Simulation summary

Crystal & Case & Functional & Remark & Result \\
\hline
single oxygen vacancy near the interface between (100)-oriented orthorhombic Hf₀.₅Zr₀.₅O₂ and the amorphous SiO₂ beneath it & 5.8 Å deep in the a-SiO₂ layer measured from interface 2, bonded to 2 Si & HSE06 hybrid DFT & one site in one model & M_tot (spin) for charge state +2 0.00 Bohr magnetons; minimum silicon–silicon separation across the vacancy in the +2 charge state 3.68 Å \\
Ba_Mo defect in a free-standing 2H-MoS₂ monolayer & - & HSE06 hybrid DFT & the same atoms are lower as another defect; the spin is unsure; such sites, shapes and spins missed their lab check & total magnetic moment (spin only) in charge state 0 2 Bohr magnetons \\
O_i near the a-SiO₂/a-InGaZnO₄ interface & 2.9 Å into the amorphous InGaZnO4 from interface 2, bonded to 2 O + 1 Zn at charge +2, bonded to 1 In + 1 Si + 2 Zn at charge -2 & HSE06 hybrid DFT & one site in one model; its depth differs with its charge & M_tot (spin) for charge state -2 0.00 Bohr magnetons; shortest bond distance from the O atom, to a neighbouring Si, charge state -2 1.721 Å; Q(O) from IAO analysis, charge state -2 -1.08 e \\
an O vacancy near the interface of nitrided SiO2 on the polar faces of 4H-SiC & 3.9 Å into the amorphous SiO2 from interface 1, the Si face, (0001), of 4H-SiC against nitrided SiO2, at a site bonded to 2 Si & HSE06 hybrid DFT & one site in one model & M_tot (spin) for charge state 0 0.00 Bohr magnetons; minimum silicon–silicon separation across the vacancy in the 0 charge state 2.58 Å \\